{"compound": "diamond cubic elemental silicon", "system": "Ga_Si–Pt_Si, ground-state configuration in each charge state", "method": "HSE06", "change in defect formation energy at -1.5% volumetric strain under hydrostatic deformation, charge state +1, Fermi level at the VBM [meV]": 20, "change in defect formation energy at +1.5% volumetric strain under hydrostatic deformation, charge state +1, Fermi level at the VBM [meV]": -20, "ΔE_f at -2% biaxial strain in the (001) plane, lowest-energy defect orientation, q = +1, E_F = E_VBM [meV]": 100, "ΔE_f at +2% biaxial strain in the (001) plane, lowest-energy defect orientation, q = +1, E_F = E_VBM [meV]": 110, "ΔE_form (-1% strain, uniaxial stress ∥ [110], q = +1, E_F at VBM, most stable orientation) [meV]": 73, "ΔE_form (+1% strain, uniaxial stress ∥ [110], q = +1, E_F at VBM, most stable orientation) [meV]": 24}
{"compound": "zinc-blende gallium monophosphide", "system": "Zr_Ga defect, ground-state configuration in each charge state", "method": "HSE06", "remark": "not checked against measurements", "change in defect formation energy at -1.5% volumetric strain under hydrostatic deformation, charge state +1, Fermi level at the VBM [meV]": 114, "change in defect formation energy at +1.5% volumetric strain under hydrostatic deformation, charge state +1, Fermi level at the VBM [meV]": -109, "ΔE_f at -2% biaxial strain in the (001) plane, lowest-energy defect orientation, q = +1, E_F = E_VBM [meV]": 235, "ΔE_f at +2% biaxial strain in the (001) plane, lowest-energy defect orientation, q = +1, E_F = E_VBM [meV]": -44, "ΔE_form (-1% strain, uniaxial stress ∥ [110], q = +1, E_F at VBM, most stable orientation) [meV]": 98, "ΔE_form (+1% strain, uniaxial stress ∥ [110], q = +1, E_F at VBM, most stable orientation) [meV]": -11}
{"compound": "alpha-quartz silicon(IV) oxide", "system": "F_O–Ge_Si, ground-state configuration in each charge state", "method": "HSE06", "remark": "not checked against measurements", "change in defect formation energy at -1.5% volumetric strain under hydrostatic deformation, charge state +1, Fermi level at the VBM [meV]": -5, "change in defect formation energy at +1.5% volumetric strain under hydrostatic deformation, charge state +1, Fermi level at the VBM [meV]": 10, "strain-induced shift in formation energy under -2% in-plane biaxial strain on (001), q = +1, E_F = E_VBM [meV]": -25, "strain-induced shift in formation energy under +2% in-plane biaxial strain on (001), q = +1, E_F = E_VBM [meV]": 44, "ΔE_form (-1% strain, uniaxial stress ∥ [100], q = +1, E_F at VBM, most stable orientation) [meV]": -15, "ΔE_form (+1% strain, uniaxial stress ∥ [100], q = +1, E_F at VBM, most stable orientation) [meV]": 10}
{"compound": "hafnium(IV) silicate", "space_group": "I4_1/amd", "system": "F_O–La_Hf, ground-state configuration in each charge state", "method": "HSE06", "remark": "the supercell may bias an open shell's anisotropy; not checked against measurements", "change in defect formation energy at -1.5% volumetric strain under hydrostatic deformation, charge state +1, Fermi level at the VBM [meV]": 400, "change in defect formation energy at +1.5% volumetric strain under hydrostatic deformation, charge state +1, Fermi level at the VBM [meV]": -393, "strain-induced shift in formation energy under -2% in-plane biaxial strain on (001), q = +1, E_F = E_VBM [meV]": 601, "strain-induced shift in formation energy under +2% in-plane biaxial strain on (001), q = +1, E_F = E_VBM [meV]": -528, "ΔE_form (-1% strain, uniaxial stress ∥ [100], q = +1, E_F at VBM, most stable orientation) [meV]": 111, "ΔE_form (+1% strain, uniaxial stress ∥ [100], q = +1, E_F at VBM, most stable orientation) [meV]": -161}
{"compound": "monoclinic ZrO2", "space_group": "P21/c", "system": "C on O's site next to Y on Zr's site, in its lowest form at each charge", "method": "HSE06", "remark": "not checked against measurements", "change in defect formation energy at -1.5% volumetric strain under hydrostatic deformation, charge state +3, Fermi level at the VBM [meV]": 260, "change in defect formation energy at +1.5% volumetric strain under hydrostatic deformation, charge state +3, Fermi level at the VBM [meV]": -274, "strain-induced shift in formation energy under -2% in-plane biaxial strain on (001), q = +3, E_F = E_VBM [meV]": -36, "strain-induced shift in formation energy under +2% in-plane biaxial strain on (001), q = +3, E_F = E_VBM [meV]": -263, "ΔE^f (q = +3, E_F = E_v, σ ∥ [100], ε = -1%) [meV]": 70, "ΔE^f (q = +3, E_F = E_v, σ ∥ [100], ε = +1%) [meV]": -73}
{"compound": "zincite (zinc monoxide)", "system": "Te_O defect, ground-state configuration in each charge state", "method": "HSE06", "remark": "not checked against measurements", "change in defect formation energy at -1.5% volumetric strain under hydrostatic deformation, charge state +1, Fermi level at the VBM [meV]": 309, "change in defect formation energy at +1.5% volumetric strain under hydrostatic deformation, charge state +1, Fermi level at the VBM [meV]": -300, "strain-induced shift in formation energy under -2% in-plane biaxial strain on (001), q = +1, E_F = E_VBM [meV]": 415, "strain-induced shift in formation energy under +2% in-plane biaxial strain on (001), q = +1, E_F = E_VBM [meV]": -580, "ΔE^f (q = +1, E_F = E_v, σ ∥ [100], ε = -1%) [meV]": 95, "ΔE^f (q = +1, E_F = E_v, σ ∥ [100], ε = +1%) [meV]": -67}
{"compound": "cubic Y2O3", "space_group": "Ia-3", "system": "Ge on Y's site next to Ge on Y's site, in its lowest form at each charge", "method": "HSE06", "remark": "not checked against measurements", "change in defect formation energy at -1.5% volumetric strain under hydrostatic deformation, charge state +2, Fermi level at the VBM [meV]": -284, "change in defect formation energy at +1.5% volumetric strain under hydrostatic deformation, charge state +2, Fermi level at the VBM [meV]": 256, "ΔE_f at -2% biaxial strain in the (001) plane, lowest-energy defect orientation, q = +2, E_F = E_VBM [meV]": -498, "ΔE_f at +2% biaxial strain in the (001) plane, lowest-energy defect orientation, q = +2, E_F = E_VBM [meV]": 255, "ΔE_form (-1% strain, uniaxial stress ∥ [110], q = +2, E_F at VBM, most stable orientation) [meV]": -110, "ΔE_form (+1% strain, uniaxial stress ∥ [110], q = +2, E_F at VBM, most stable orientation) [meV]": -5}
{"compound": "α-aluminium oxide", "space_group": "R-3c", "system": "F_O–Ge_Al, ground-state configuration in each charge state", "method": "HSE06", "remark": "the pair may not be bound; not checked against measurements", "change in defect formation energy at -1.5% volumetric strain under hydrostatic deformation, charge state +2, Fermi level at the VBM [meV]": 112, "change in defect formation energy at +1.5% volumetric strain under hydrostatic deformation, charge state +2, Fermi level at the VBM [meV]": -111, "strain-induced shift in formation energy under -2% in-plane biaxial strain on (001), q = +2, E_F = E_VBM [meV]": 343, "strain-induced shift in formation energy under +2% in-plane biaxial strain on (001), q = +2, E_F = E_VBM [meV]": 81, "ΔE_form (-1% strain, uniaxial stress ∥ [100], q = +2, E_F at VBM, most stable orientation) [meV]": 40, "ΔE_form (+1% strain, uniaxial stress ∥ [100], q = +2, E_F at VBM, most stable orientation) [meV]": -19}
{"compound": "wurtzite gallium mononitride", "system": "As_N–Ga_i, ground-state configuration in each charge state", "method": "HSE06", "remark": "not checked against measurements", "change in defect formation energy at -1.5% volumetric strain under hydrostatic deformation, charge state +3, Fermi level at the VBM [meV]": 588, "change in defect formation energy at +1.5% volumetric strain under hydrostatic deformation, charge state +3, Fermi level at the VBM [meV]": -573, "strain-induced shift in formation energy under -2% in-plane biaxial strain on (001), q = +3, E_F = E_VBM [meV]": 1379, "strain-induced shift in formation energy under +2% in-plane biaxial strain on (001), q = +3, E_F = E_VBM [meV]": -896, "ΔE_form (-1% strain, uniaxial stress ∥ [100], q = +3, E_F at VBM, most stable orientation) [meV]": 332, "ΔE_form (+1% strain, uniaxial stress ∥ [100], q = +3, E_F at VBM, most stable orientation) [meV]": -130}
{"compound": "zinc-blende cadmium(II) telluride", "system": "F_Te defect, ground-state configuration in each charge state", "method": "HSE06", "remark": "not checked against measurements", "change in defect formation energy at -1.5% volumetric strain under hydrostatic deformation, charge state +1, Fermi level at the VBM [meV]": 20, "change in defect formation energy at +1.5% volumetric strain under hydrostatic deformation, charge state +1, Fermi level at the VBM [meV]": -28, "ΔE_f at -2% biaxial strain in the (001) plane, lowest-energy defect orientation, q = +1, E_F = E_VBM [meV]": 14, "ΔE_f at +2% biaxial strain in the (001) plane, lowest-energy defect orientation, q = +1, E_F = E_VBM [meV]": 29, "ΔE_form (-1% strain, uniaxial stress ∥ [110], q = +1, E_F at VBM, most stable orientation) [meV]": 6, "ΔE_form (+1% strain, uniaxial stress ∥ [110], q = +1, E_F at VBM, most stable orientation) [meV]": 2}
{"compound": "rhombohedral lanthanum aluminum oxide", "space_group": "R-3c", "system": "Ti_Al defect, ground-state configuration in each charge state", "method": "HSE06", "remark": "rough, as the host's stress is far from linear; not checked against measurements", "change in defect formation energy at -1.5% volumetric strain under hydrostatic deformation, charge state +1, Fermi level at the VBM [meV]": 105, "change in defect formation energy at +1.5% volumetric strain under hydrostatic deformation, charge state +1, Fermi level at the VBM [meV]": -99, "strain-induced shift in formation energy under -2% in-plane biaxial strain on (001), q = +1, E_F = E_VBM [meV]": 245, "strain-induced shift in formation energy under +2% in-plane biaxial strain on (001), q = +1, E_F = E_VBM [meV]": -116, "ΔE_form (-1% strain, uniaxial stress ∥ [100], q = +1, E_F at VBM, most stable orientation) [meV]": 100, "ΔE_form (+1% strain, uniaxial stress ∥ [100], q = +1, E_F at VBM, most stable orientation) [meV]": 7}
{"compound": "beta-gallia", "system": "Zn_Ga–V_O, ground-state configuration in each charge state", "method": "HSE06", "remark": "not checked against measurements", "change in defect formation energy at -1.5% volumetric strain under hydrostatic deformation, charge state -1, Fermi level at the VBM [meV]": -3, "change in defect formation energy at +1.5% volumetric strain under hydrostatic deformation, charge state -1, Fermi level at the VBM [meV]": -10, "strain-induced shift in formation energy under -2% in-plane biaxial strain on (001), q = -1, E_F = E_VBM [meV]": -117, "strain-induced shift in formation energy under +2% in-plane biaxial strain on (001), q = -1, E_F = E_VBM [meV]": -49, "ΔE^f (q = -1, E_F = E_v, σ ∥ [100], ε = -1%) [meV]": 39, "ΔE^f (q = -1, E_F = E_v, σ ∥ [100], ε = +1%) [meV]": -48}
{"compound": "ordered Hf0.5Zr0.5O2", "space_group": "Pc", "system": "Ga_Hf–Y_Zr, ordered phase of the alloy, minimum-energy defect configuration at each q", "method": "HSE06", "remark": "the pair may not be bound; not checked against measurements", "change in defect formation energy at -1.5% volumetric strain under hydrostatic deformation, charge state -2, Fermi level at the VBM [meV]": 137, "change in defect formation energy at +1.5% volumetric strain under hydrostatic deformation, charge state -2, Fermi level at the VBM [meV]": -137, "strain-induced shift in formation energy under -2% in-plane biaxial strain on (001), q = -2, E_F = E_VBM [meV]": 122, "strain-induced shift in formation energy under +2% in-plane biaxial strain on (001), q = -2, E_F = E_VBM [meV]": -253, "ΔE^f (q = -2, E_F = E_v, σ ∥ [100], ε = -1%) [meV]": 0, "ΔE^f (q = -2, E_F = E_v, σ ∥ [100], ε = +1%) [meV]": -13}
{"compound": "CuAu-I ordered In0.5Ga0.5As", "system": "Pt_Ga defect, ordered phase of the alloy, minimum-energy defect configuration at each q", "method": "HSE06", "remark": "not checked against measurements", "change in defect formation energy at -1.5% volumetric strain under hydrostatic deformation, charge state -1, Fermi level at the VBM [meV]": -22, "change in defect formation energy at +1.5% volumetric strain under hydrostatic deformation, charge state -1, Fermi level at the VBM [meV]": 21, "strain-induced shift in formation energy under -2% in-plane biaxial strain on (001), q = -1, E_F = E_VBM [meV]": 173, "strain-induced shift in formation energy under +2% in-plane biaxial strain on (001), q = -1, E_F = E_VBM [meV]": -192, "formation energy at -1% strain under uniaxial stress along [100] (tetragonal axes) relative to the unstrained crystal, charge state -1, energetically most favourable orientation, Fermi level at the valence band maximum [meV]": 3, "formation energy at +1% strain under uniaxial stress along [100] (tetragonal axes) relative to the unstrained crystal, charge state -1, energetically most favourable orientation, Fermi level at the valence band maximum [meV]": -75}
{"compound": "4H-carborundum", "system": "Be_Si–Ti_Si, ground-state configuration in each charge state", "method": "HSE06", "remark": "not checked against measurements", "change in defect formation energy at -1.5% volumetric strain under hydrostatic deformation, charge state -2, Fermi level at the VBM [meV]": 93, "change in defect formation energy at +1.5% volumetric strain under hydrostatic deformation, charge state -2, Fermi level at the VBM [meV]": -95, "strain-induced shift in formation energy under -2% in-plane biaxial strain on (001), q = -2, E_F = E_VBM [meV]": 162, "strain-induced shift in formation energy under +2% in-plane biaxial strain on (001), q = -2, E_F = E_VBM [meV]": -587, "ΔE_form (-1% strain, uniaxial stress ∥ [100], q = -2, E_F at VBM, most stable orientation) [meV]": -74, "ΔE_form (+1% strain, uniaxial stress ∥ [100], q = -2, E_F at VBM, most stable orientation) [meV]": -161}
{"compound": "cuprite (dicopper oxide)", "system": "N_O–N_O, ground-state configuration in each charge state", "method": "HSE06", "remark": "the supercell may bias an open shell's anisotropy; not checked against measurements", "change in defect formation energy at -1.5% volumetric strain under hydrostatic deformation, charge state -1, Fermi level at the VBM [meV]": -43, "change in defect formation energy at +1.5% volumetric strain under hydrostatic deformation, charge state -1, Fermi level at the VBM [meV]": 43, "ΔE_f at -2% biaxial strain in the (001) plane, lowest-energy defect orientation, q = -1, E_F = E_VBM [meV]": -103, "ΔE_f at +2% biaxial strain in the (001) plane, lowest-energy defect orientation, q = -1, E_F = E_VBM [meV]": -139, "ΔE_form (-1% strain, uniaxial stress ∥ [110], q = -1, E_F at VBM, most stable orientation) [meV]": -31, "ΔE_form (+1% strain, uniaxial stress ∥ [110], q = -1, E_F at VBM, most stable orientation) [meV]": -24}
{"compound": "monoclinic HfO2", "space_group": "P21/c", "system": "Ba on Hf's site next to S on O's site, in its lowest form at each charge", "method": "HSE06", "remark": "not checked against measurements", "change in defect formation energy at -1.5% volumetric strain under hydrostatic deformation, charge state -2, Fermi level at the VBM [meV]": 439, "change in defect formation energy at +1.5% volumetric strain under hydrostatic deformation, charge state -2, Fermi level at the VBM [meV]": -452, "strain-induced shift in formation energy under -2% in-plane biaxial strain on (001), q = -2, E_F = E_VBM [meV]": 1461, "strain-induced shift in formation energy under +2% in-plane biaxial strain on (001), q = -2, E_F = E_VBM [meV]": -1301, "ΔE^f (q = -2, E_F = E_v, σ ∥ [100], ε = -1%) [meV]": 182, "ΔE^f (q = -2, E_F = E_v, σ ∥ [100], ε = +1%) [meV]": -201}
{"compound": "rutile tin(IV) oxide", "space_group": "P4_2/mnm", "system": "N_O–Ta_Sn, ground-state configuration in each charge state", "method": "HSE06", "remark": "not checked against measurements", "change in defect formation energy at -1.5% volumetric strain under hydrostatic deformation, charge state 0 [meV]": -1, "change in defect formation energy at +1.5% volumetric strain under hydrostatic deformation, charge state 0 [meV]": 3, "E_form(ε_biax = -2%) − E_form(ε_biax = 0), (001) plane, q = 0 [meV]": 23, "E_form(ε_biax = +2%) − E_form(ε_biax = 0), (001) plane, q = 0 [meV]": -10, "strain-induced shift in formation energy for charge state q = 0, uniaxial stress along [100], ε = -1% [meV]": 2, "strain-induced shift in formation energy for charge state q = 0, uniaxial stress along [100], ε = +1% [meV]": -1}
{"compound": "bixbyite indium sesquioxide", "system": "Ga_In–N_O, ground-state configuration in each charge state", "method": "HSE06", "remark": "the supercell may bias an open shell's anisotropy; not checked against measurements", "change in defect formation energy at -1.5% volumetric strain under hydrostatic deformation, charge state 0 [meV]": -95, "change in defect formation energy at +1.5% volumetric strain under hydrostatic deformation, charge state 0 [meV]": 89, "change in defect formation energy at -2% biaxial strain in the (001) plane, most favorable orientation, charge state 0 [meV]": -209, "change in defect formation energy at +2% biaxial strain in the (001) plane, most favorable orientation, charge state 0 [meV]": 52, "E_form(ε = -1%) − E_form(ε = 0), uniaxial σ ∥ [110], q = 0, lowest-energy orientation [meV]": -36, "E_form(ε = +1%) − E_form(ε = 0), uniaxial σ ∥ [110], q = 0, lowest-energy orientation [meV]": -9}
{"compound": "rock-salt magnesium monoxide", "system": "Al_Mg–F_O, ground-state configuration in each charge state", "method": "HSE06", "remark": "not checked against measurements", "change in defect formation energy at -1.5% volumetric strain under hydrostatic deformation, charge state 0 [meV]": 160, "change in defect formation energy at +1.5% volumetric strain under hydrostatic deformation, charge state 0 [meV]": -160, "change in defect formation energy at -2% biaxial strain in the (001) plane, most favorable orientation, charge state 0 [meV]": 23, "change in defect formation energy at +2% biaxial strain in the (001) plane, most favorable orientation, charge state 0 [meV]": -421, "E_form(ε = -1%) − E_form(ε = 0), uniaxial σ ∥ [110], q = 0, lowest-energy orientation [meV]": 16, "E_form(ε = +1%) − E_form(ε = 0), uniaxial σ ∥ [110], q = 0, lowest-energy orientation [meV]": -130}